First-principles data

compound & symmetry & case & theory & remark & result \\
\hline
Pd$_8$AuSn$_6$ intermetallic & R$\bar{3}$, rhombohedral & (0001) surface plane, 10.9 Å film & HSE & doubtful & average DOS within approximately ±0.2 eV of the Fermi level 0.315 states/eV per atom \\
(0001) AcAt$_3$ surface & P6$_3$/m, hexagonal & 4.9 Å film & HSE & - & computed minimum direct band gap 4.019 eV \\
TaSn & P213 & (001) surface, 5.4 Å film & r²SCAN & - & average DOS within approximately ±0.2 eV of the Fermi level 0.633 states/eV per atom \\
Sr$_5$PtAg$_2$ intermetallic & C2/c, monoclinic & Cd$_\text{Ag}$ center, 25% Cd & GGA-PBEsol & - & average DOS within approximately ±0.4 eV of the Fermi level 0.625 states/eV per atom \\